Simulation summary

| formula | case | functional | remark | result |
|---|---|---|---|---|
| bare Rh(111) | Co atom (in C5H5Co; bonded to 5 C, and to 3 Rh of the surface) of the adsorbed product of the step Co(C5H5)(CO)* → Co(C5H5)* + CO* (earlier: CoCp(CO)2 dissociates at its bond to CO), coverage 1.01 per nm² | PBEsol ΔSCF on r2SCAN+rVV10 geometries | not checked against measurements; may be in another magnetic state; the product may have lower forms; less sure for a transition metal in a compound | core-level Co 2p3/2 binding-energy shift (relative to Co bonded to 7 C in gaseous CoCp(CO)2, after adding the adsorbate-free surface's work function) -2.79 eV |
| pristine Co(0001) | surface Co atom (bonded to 9 Co, and to W of the adsorbate; 0.1 Å below the adsorbate-free surface's top heavy atom) beside the adsorbed product of the step WF6 → WF5* + F*, areal coverage of 1.19 per square nanometer | PBEsol ΔSCF on r2SCAN+rVV10 geometries | its lab check passed, but had no case like this; the product may have lower forms; about the mean of a spin-split line | Co 2p3/2 binding energy shift relative to the substrate peak 0.28 eV |
| α-cristobalite SiO2(101) with 4.9 single silanols per nm² | Co atom (in C2CoNO3; bonded to N and 2 C, and to O of the surface) of the adsorbed product of the step Co(CO)3(NO) → Co(CO)2(NO)* + CO, coverage 0.61 per nm² | HSE06 ΔSCF on r2SCAN+rVV10 geometries | not checked against measurements; the product may have lower forms; less sure for a transition metal in a compound | Co 2p3/2 core-level binding energy shift ΔEB referenced to Co coordinated by N and 3 C in the free Co(CO)3(NO) molecule -1.31 eV |